First-principles data

a free-standing (011) film of 7 cation layers cut from non-polar orthorhombic (Pbcn) ZrO2, indexed on a 5.0 × 5.6 × 5.2 Å cell, bare
functional: r2SCAN on r2SCAN+rVV10 geometries
remark: not checked against measurements; the Pbcn crystal isn't quite a minimum; it may have no barrier to the lower form; only metastable
γ_surf (mean of both faces): 1.69 J m-2

unsupported 8-cation-layer Hf0.5Zr0.5O2 (011) slab cleaved from the monoclinic P21/c phase, alternating planes of hafnium and zirconium, uptake of 3 HF per 38 Å² cell on each face
functional: LDA on r2SCAN+rVV10 geometries
remark: not checked against measurements
γ_surf (mean of both faces, relative to the crystal and free HF at 0 K): -1.05 J m-2
ΔE vs. bulk m-phase (P21/c) and free HF at 0 K: -307.7 meV per cation
[E(slab + n HF) − E(bare slab) − n E(HF)]/n: -2.195 eV

a free-standing (112) film of 8 cation layers cut from tetragonal (P42/nmc) HfO2, indexed on a 3.6 × 3.6 × 5.2 Å cell, with 3 HCl taken up on each face per 36 Å² cell
functional: LDA on r2SCAN+rVV10 geometries
remark: not checked against measurements; it may have no barrier to the lower form; only metastable
γ_surf (mean of both faces, relative to the crystal and free HCl at 0 K): -0.63 J m-2
ΔE vs. bulk m-phase (P21/c) and free HCl at 0 K: -63.0 meV per cation

free-standing GeO2(100) thin film (rutile, P42/mnm, 6 cation layers), (2×2) surface cell of 51 Å², 3 HF adsorbed per side
functional: one-shot HSE06 on r2SCAN+rVV10 orbitals and geometries
remark: not checked against measurements
γ_surf (mean of both faces, relative to the crystal and free HF at 0 K): -0.06 J m-2
energy above the bulk rutile polymorph (P42/mnm) plus free HF at 0 K: -14.7 meV per cation
[E(slab + n HF) − E(bare slab) − n E(HF)]/n: -1.157 eV